{"compound": "In3CuAg12", "space_group": "P4/mmm, No. 123", "system": "+2.4% uniaxial strain along [110], other dimensions held", "method": "DFT-r2SCAN", "density of states within about 0.4 eV of the Fermi level [states/eV per atom]": 0.294, "uniaxial stress, positive in tension [GPa]": 3.316}
{"compound": "Nb4Ti2ZrHfGe4", "space_group": "Amm2, No. 38", "system": "at 16 GPa", "method": "DFT (LDA)", "density of states within about 0.4 eV of the Fermi level [states/eV per atom]": 0.504}
{"compound": "GaTiAg2O4", "space_group": "C2/m, No. 12", "method": "DFT-PBEsol", "density of states within about 0.4 eV of the Fermi level [states/eV per atom]": 0.329}
{"compound": "CuV11", "space_group": "Immm, No. 71", "method": "DFT-r2SCAN", "remark": "doubtful: the average over energy may be far from the value at the Fermi level itself, and can even change the other way", "density of states within about 0.4 eV of the Fermi level [states/eV per atom]": 1.188}
{"compound": "Ti3Nb2S2Se8", "space_group": "P3m1, No. 156", "system": "on the lattice of Nb2Sn3S2Se8", "method": "DFT (LDA)", "density of states within about 0.4 eV of the Fermi level [states/eV per atom]": 0.548}
{"compound": "Ni5Cu4In2Sb", "space_group": "P3m1", "method": "DFT-PBEsol", "density of states within about 0.4 eV of the Fermi level [states/eV per atom]": 0.650}
{"compound": "Pd7LuCa2P3", "space_group": "I-4m2, No. 119", "method": "BLYP", "density of states within about 0.4 eV of the Fermi level [states/eV per atom]": 0.359}
{"compound": "C4N5S3", "space_group": "P-1", "method": "optB86b-vdW", "density of states within about 0.4 eV of the Fermi level [states/eV per atom]": 0.186}